Simulation summary

[DFT (PBEsol)] K2InH5 (P4/mmm, No. 123): εs = 11.5
[HSE12] BaCaGe2O6 (Fm-3m, No. 225): computed bandgap energy = 2.48 eV